{"formula": "0.5 ML O(3-fold hollow)/Mo(110)-(2×1)", "case": "surface Mo atom (bonded to O and 10 Mo, and to N of the adsorbate; 1.0 Å below the adsorbate-free surface's top heavy atom) beside intact adsorbed NH3, coverage 0.89 per nm²", "xc": "r2SCAN on r2SCAN+rVV10 geometries", "Mo Bader charge (ground state) [e]": 0.53, "final-state Bader charge of Mo, including the core-hole charge [e]": 0.09}
{"formula": "hexagonal TiB2 (titanium diboride)", "sg": "P6/mmm, No. 191", "case": "vacancy-mediated Mo diffusion, on Ti's site, paired with a vacancy of Ti", "xc": "r²SCAN", "Q_B(Mo, TS) from Bader charge analysis [e]": 0.88, "transition-state molybdenum magnetic moment [μB]": 0.0, "defect relaxation volume in the saddle-point configuration [Å^3]": 5.6, "minimum Mo-B distance at the transition state [angstrom]": 2.05, "minimum Mo-Ti distance at the transition state [angstrom]": 2.42}
{"formula": "Mo atom inserted into amorphous MoN", "case": "relaxed from the largest voids, mean over sites", "xc": "r²SCAN", "remark": "a learned potential made the glass", "net Bader charge on Mo in the relaxed resting position [e]": 1.33, "Mo Bader volume at the local minimum [Å^3]": 12.3, "Mo magnetic moment at the energy minimum [μB]": 0.0, "shortest interatomic distance from Mo after relaxation [angstrom]": 2.03}
{"formula": "Mo atom inserted into amorphous Zn2SiO4", "case": "charge +3, mean over cells' lowest sites", "xc": "r²SCAN", "remark": "a learned potential made the glass", "net Bader charge of Mo [e]": 1.98, "total spin moment M_tot [μB]": 3}